DFT results

formula & symmetry & system & functional & result \\
\hline
LaZrTe₃ & C2/m, monoclinic & W atom occupying a Zr lattice site (W(Zr)), 1-in-6 replacement & MS1 & near-Fermi-level density of states (DOS, window half-width ≈ 0.4 eV) 0.384 states/eV per atom \\
ScTaCo₂Bi₂(100) surface & Pmn2₁, orthorhombic & slab thickness = 6.4 Å & r2SCAN & ionization energy 4.12 eV \\